formula  space group  functional  result
Y2PdPt  Pmn21  DFT-r2SCAN  ε2^inter(0.5 eV) 45; ε2^inter(0.75 eV) 47; ε2^inter(1 eV) 37; ε2^inter(1.25 eV) 25; ε2^inter(1.5 eV) 17; ε2^inter(2 eV) 14
CuPt2Mg4  R-3m, #166  DFT-r2SCAN  ε2^inter(0.5 eV) 39; ε2^inter(0.75 eV) 57; ε2^inter(1 eV) 43; ε2^inter(1.25 eV) 34; ε2^inter(1.5 eV) 32; ε2^inter(2 eV) 13
Al4Pd3MgCa2  P-4m2, #115  DFT-r2SCAN  ε2^inter(0.5 eV) 96; ε2^inter(0.75 eV) 48; ε2^inter(1 eV) 36; ε2^inter(1.25 eV) 24; ε2^inter(1.5 eV) 15; ε2^inter(2 eV) 6.5
Ru2Ta6Ti  C2/m, #12  DFT-r2SCAN  ε2^inter(0.5 eV) 69; ε2^inter(0.75 eV) 49; ε2^inter(1 eV) 41; ε2^inter(1.25 eV) 36; ε2^inter(1.5 eV) 33; ε2^inter(2 eV) 30
InPd5Ca2Ge2  P4/mbm, #127  DFT-r2SCAN  ε2^inter(0.5 eV) 68; ε2^inter(0.75 eV) 63; ε2^inter(1 eV) 30; ε2^inter(1.25 eV) 24; ε2^inter(1.5 eV) 17; ε2^inter(2 eV) 11
L12 SnPt3  Pm-3m, #221  DFT-r2SCAN  ε2^inter(0.5 eV) 10; ε2^inter(0.75 eV) 13; ε2^inter(1 eV) 15; ε2^inter(1.25 eV) 26; ε2^inter(1.5 eV) 28; ε2^inter(2 eV) 46
Ru2CsO8  R-3m, #166  DFT-r2SCAN  ε2^inter(0.5 eV) 0.23; ε2^inter(0.75 eV) 0.00; ε2^inter(1 eV) 0.00; ε2^inter(1.25 eV) 0.00; ε2^inter(1.5 eV) 0.00; ε2^inter(2 eV) 0.00
Pd8MgY3  R3m, #160  DFT-r2SCAN  ε2^inter(0.5 eV) 87; ε2^inter(0.75 eV) 73; ε2^inter(1 eV) 37; ε2^inter(1.25 eV) 28; ε2^inter(1.5 eV) 20; ε2^inter(2 eV) 23
Y2InAl  Amm2  DFT-r2SCAN  ε2^inter(3 eV) 9.0; ε2^inter(5 eV) 11
Pt9Ca3GeB2  P-3m1, #164  DFT-r2SCAN  ε2^inter(0.5 eV) 39; ε2^inter(0.75 eV) 27; ε2^inter(1 eV) 29; ε2^inter(1.25 eV) 23; ε2^inter(1.5 eV) 25; ε2^inter(2 eV) 27
Ta2Cr3Al  R-3m  DFT-r2SCAN  ε2^inter(3 eV) 20; ε2^inter(5 eV) 10
Ca3Pd2Sb3  Cmcm  DFT-r2SCAN  ε2^inter(3 eV) 12; ε2^inter(5 eV) 6.8